Crystal & Space group & Case & Theory & Remark & Result \\
\hline
gamma-Zn$_3$P$_2$O$_8$ & - & uniaxial [010] strain of +2% & GGA-PBEsol & doubtful & directional harmonic mean hole mass ⟨1/m$_h$*⟩⁻¹ 2.342 m₀ \\
Na$_2$Cd$_3$Te$_4$ & P$\bar{4}$3m, #215 & - & optB88-vdW & doubtful; without LO-TO splitting & highest phonon wavenumber at q = 0 (without LO–TO splitting) 187 cm-1 \\
Ga$_6$InAlN$_8$ & P$\bar{4}$2m, #111 & +1% isotropic strain within the (001) plane & GGA-PBEsol & - & strain energy 1.617 meV per atom; ⟨σ$_∥$⟩ (tension positive) 2.296 GPa \\
Au$_2$Ge$_2$Se$_5$ & P$\bar{3}$m1, #164 & - & PET-OMat-S (machine-learned potential) & without LO-TO splitting & highest phonon wavenumber at q = 0 (without LO–TO splitting) 176 cm-1 \\
cotunnite-type strontium hydride & - & -1.2% isotropic strain within the (001) plane & RPBE & - & effective mass of electrons 0.62 m₀ \\
HfZrC$_2$ & Imma, #74 & - & RPBE & - & calculated VBM–CBM gap 0.00 eV \\
TaNbO5 & Pmc21 & +2.4% biaxial strain in the (010) plane, other dimensions held & GGA-PBEsol & - & mean NN distance 1.858 angstrom; minimum first-shell distance around Ta 1.813 angstrom; largest Ta–ligand distance in the first coordination shell 2.046 angstrom \\
SnMgO2 & P4mm & - & DFT-LDA & without LO-TO splitting & highest phonon wavenumber at q = 0 (without LO–TO splitting) 610 cm-1 \\